- H-saturated Si(100)-2×1 (two H per dimer, one on each Si), reaction Si-H* + Al(OiPr)3 → Si-Al(OiPr)2* + iPrOH (ligand exchange on a hydrogen-ended surface), in-plane supercell area of 1.18 nm²: r2SCAN+rVV10 new Al-Si bond length in the product 2.42 Å
- (11-20) face of 4H-SiC terminated by hydrogen, reaction Al(CH3)3(g) + H* → Al(CH3)2* + CH4(g) (exchange with a surface group; the two bonds swap partners) at a surface Si atom, in-plane supercell area of 1.07 nm²: r2SCAN+rVV10 new Al-Si bond length in the product 2.48 Å